amorphous InGaZnO4, O atom (bonded to 1 In, 1 Ga and 2 Zn; 2.75 Å from the defect) at interstitial H (charge +1; as a hydroxyl; nearest metals Ga at 2.5 Å, Zn at 2.5 Å, Zn at 2.7 Å, Ga at 2.8 Å and Ga at 3.0 Å)
functional: LAK on r2SCAN geometries
remark: such values missed their lab check; a learned potential made the glass; includes a lasting rearrangement of the glass
quadrupole coupling C_Q of ¹⁷O: -2.43 MHz